Rb2LiGaF6 (R-3m) by DFT-r2SCAN -> Rb 4p electron count per atom (filled states) 6.0, Rb 4p-band center vs. VBM (occupied states) -6.36 eV, Ga 4s electron count per atom (filled states) 0.4, Ga 4s-band center vs. VBM (occupied states) -4.43 eV, Ga 4p electron count per atom (filled states) 0.6, Ga 4p-band center vs. VBM (occupied states) -2.59 eV